DFT results

the surface reaction Rh(hfac)(CO)₂(ads) → Rh(CO)₂(ads) + hfac(ads) on Rh(100) (hfac: hexafluoroacetylacetonate) was studied in rev-vdW-DF2 (remark: the saddle has no imaginary mode on a rigid slab; the barrier may be too low, as DFT didn't follow the whole path), where its dTS(Rh-O), breaking bond equals 2.82 angstrom, its net charge on the adsorbate at the saddle point (Bader partitioning) equals -1.35 e and its ΔE_ZPE‡ for the forward reaction equals -0.04 eV.